First-principles data

compound & space group & case & method & remark & isotropic hyperfine coupling constant of ¹⁷⁷Hf [MHz] & axial part (A∥ − A_iso)/2 of the ¹⁷⁷Hf hyperfine tensor [MHz] \\
\hline
polar orthorhombic hafnium oxide & Pca2₁, No. 29 & point defect La_Hf, charge +2, spin 3/2, about C1 symmetry, nucleus: Hf with 7 O at 2.01 to 2.21 Å, 2.19 Å from the atom with the most spin & HSE06 & a lower, rearranged state exists; the ground state is unsure; the defect's images may have set the spin's place; the electron may be partly the host's own; the isotropic part lacks core polarization & -10.4 & -0.25 \\